Computed values

crystal & symmetry & method & electric field gradient (EFG) Vzz at calcium nuclei [×10²¹ V/m²] & η of the EFG at Ca & Ca quadrupolar coupling magnitude [MHz] & highest nuclear quadrupole resonance frequency of calcium [MHz] & electric field gradient (EFG) Vzz at titanium nuclei [×10²¹ V/m²] & η of the EFG at Ti \\
\hline
CaMoO₁₂P₃Ti & R3c, no. 161 & r2SCAN+U & -4.59 & 0.00 & 4.53 & 0.971 & -0.38 & 0.00 \\